r2SCAN predicts that a (100)-oriented surface of AgSn4Se5 (I4/m, no. 87) (film 9.2 angstroms in thickness) has a surface energy of 0.2 J/m².

rev-vdW-DF2 gives a (001)-oriented surface of KLiCu2Cl4 (I222, no. 23) (film 8.0 angstroms in thickness) (remark: doubtful: it includes the strain energy of another functional's geometry) a surface energy of 0.2 J/m².